Lu2Sr3O5Cl2 in I4/mmm, #139 by DD-r2SCANH with spin-orbit coupling -> DD-r²SCANH direct–fundamental gap difference E_g,dir − E_g 0.00 eV
AgIO3 in I4/m, #87 by r2SCAN -> formation energy -0.23 eV/atom [expt.: AgIO3 (Pca21): formation enthalpy = -171.1 kJ/mol, or -0.3547 eV/atom (298 K)]